According to r2SCAN+rVV10, RbCaCl3 in R-3 has a formation energy per atom of -2.60 eV atom⁻¹. At the r2SCAN+U level, orthorhombic CoKO3Rb in Cmcm shows a formation energy per atom of -1.32 eV atom⁻¹. At the HSE06+D3 level, rhombohedral BiRbS2 in R-3m shows a formation energy per atom of -0.91 eV atom⁻¹. At the DFT (r2SCAN) level, triclinic Be2LaO8Y3 in P-1 shows a formation energy per atom of -3.53 eV atom⁻¹. At the DFT (PBE) level, cubic Pt2ScSn in Fm-3m shows a formation energy per atom of -0.88 eV atom⁻¹. According to DFT (PBE), orthorhombic B2CaFeRh2 in Cmmm has a formation energy per atom of -0.47 eV atom⁻¹. At the r2SCAN+rVV10 level, tetragonal BaKSb4Zn2 in P4mm shows a formation energy per atom of -0.52 eV atom⁻¹. At the DFT (r2SCAN) level, cubic BaN4P2 in F-43m shows a formation energy per atom of -0.87 eV atom⁻¹. At the DFT (PBE) level, tetragonal Co4Ge2Hf in P42/mnm (no spin) shows a formation energy per atom of -0.30 eV atom⁻¹. At the DFT (r2SCAN) level, orthorhombic Ag3O10SrTa3 in Fmm2 shows a formation energy per atom of -2.40 eV atom⁻¹. According to DFT (r2SCAN), hexagonal SiO2 (silicon(IV) oxide) in P63/mmc has a formation energy per atom of -2.98 eV atom⁻¹. Experimentally, SiO2 (α-quartz) has a formation enthalpy of -910.7 kJ/mol (298 K, assessed for consistency with phase equilibria). According to DFT (r2SCAN), Y2ZrO5 in C2/c has a formation energy per atom of -3.78 eV atom⁻¹. According to r2SCAN+rVV10, trigonal ClNPtTh2 in P-3m1 has a formation energy per atom of -1.66 eV atom⁻¹. According to r2SCAN+rVV10, orthorhombic KOH·2H2O in Pmc21 has a formation energy per atom of -1.24 eV atom⁻¹. Measurements on KOH(H2O)2 (phase not stated) find a formation enthalpy of -251.2 kcal/mol (298.15 K). According to r2SCAN+rVV10, tetragonal Ca3As2 (tricalcium diarsenide) in P-4m2 has a formation energy per atom of -1.16 eV atom⁻¹. According to HSE06+D3, orthorhombic Br2Pt3S2 in Immm has a formation energy per atom of -0.45 eV atom⁻¹. According to DFT (PBE), monoclinic Hf5S12Sn2 in C2/m has a formation energy per atom of -1.32 eV atom⁻¹. At the DFT (r2SCAN) level, tetragonal HfSe2 (hafnium(IV) selenide) in P42/mnm shows a formation energy per atom of -1.40 eV atom⁻¹. At the r2SCAN+rVV10 level, tetragonal Cu6NaSe2 in P4/mmm shows a formation energy per atom of -0.26 eV atom⁻¹. At the DFT (r2SCAN) level, chalcopyrite AgGaSe2 in I-42d shows a formation energy per atom of -0.54 eV atom⁻¹. Experimentally, AgGaSe2 (I-42d) has a formation enthalpy of -239.4 kJ/mol, or -0.6203 eV/atom (298 K, EMF). At the DFT (r2SCAN) level, orthorhombic GeSiZr in Cmcm shows a formation energy per atom of -0.65 eV atom⁻¹. At the DFT (r2SCAN) level, tetragonal BaCd2Sn2 in I4/mmm shows a formation energy per atom of -0.47 eV atom⁻¹. At the r2SCAN+U+rVV10 level, rhombohedral FeO3V in R-3 shows a formation energy per atom of -2.13 eV atom⁻¹. According to DFT (r2SCAN), tetragonal CoGdIn5 in P4/mmm has a formation energy per atom of -0.30 eV atom⁻¹. According to DFT (r2SCAN), cubic K2O3Sn2 has a formation energy per atom of -1.59 eV atom⁻¹. At the HSEsol level, orthorhombic C2N2Pd in Cmmm shows a formation energy per atom of 0.36 eV atom⁻¹. When C2N2Pd (phase not stated) is measured, the formation enthalpy is 56.9 kcal/mol (298 K). According to DFT (r2SCAN), UBO4 in I41/amd has a formation energy per atom of -3.04 eV atom⁻¹. At the HSE06+D3 level, LiCuSe in P63/mmc shows a formation energy per atom of -0.79 eV atom⁻¹. At the r2SCAN+rVV10 level, LiCrVTe3 in P-31m shows a formation energy per atom of -0.68 eV atom⁻¹. According to r2SCAN+U, monoclinic CoPO4·H2O in C2/c has a formation energy per atom of -1.67 eV atom⁻¹. At the DFT (r2SCAN) level, trigonal B2C2Mg in P-3m1 shows a formation energy per atom of -0.02 eV atom⁻¹. According to DFT (PBE), rhombohedral AgI3Tl2 in R-3 has a formation energy per atom of -0.52 eV atom⁻¹.